Simulation summary

With HSE06, we obtain for an Y$_{\mathrm{Sn}}$ center in rutile tin dioxide (space group P4$_{2}$/mnm) (charge +1, spin 1, about C2v symmetry, nucleus: Sn with 6 O at 2.06 to 2.07 Å, 3.7 Å from the atom with the most spin, mean of 2 alike) (remark: the isotropic part lacks core polarization) an A(¹¹⁹Sn) principal value (smallest in magnitude) of 5.69 MHz, a principal ¹¹⁹Sn hyperfine coupling constant of intermediate magnitude of 6.32 MHz and a tin-119 hyperfine tensor eigenvalue with the largest absolute value of 6.49 MHz.